DFT results

When ZrTi3CrMn3Fe4 (Pm) is calculated with r2SCAN, the energy relative to competing phases is 44 meV/atom and the electronic density of states at the Fermi level N(EF) is 0.61 per eV per atom.